Calculated properties

crystal  case  method  remark  quadrupole coupling C_Q of ¹⁷O [MHz]
amorphous InGaZnO4 of low density (4.75 g/cm³)  O atom (bonded to 2 In and 1 Zn; to 3 In and 1 Zn without the defect; 3.05 Å from the defect) at interstitial H (charge -1; as a hydroxyl; nearest metals Ga at 2.4 Å, In at 2.5 Å, In at 2.6 Å, In at 2.8 Å and Ga at 3.0 Å)  HSE06 on r²SCAN geometries  such values missed their lab check; a learned potential made the glass; it may ionize in a larger cell; metals trap two of the electrons, and in HSE06 such forms are almost never as stable as charge +1  4.62